P42/nmc ZrO2(001) on Fm-3m CaS(100); r2SCAN+rVV10; work of separation: 0.545 J m⁻²; shortest film–substrate distance: 2.51 Å; interface dipole barrier: 0.546 eV
NaSi$_{2}$N$_{3}$ in P6$_{1}$, #169; r²SCAN; net magnetization: 0.00 μ_B/atom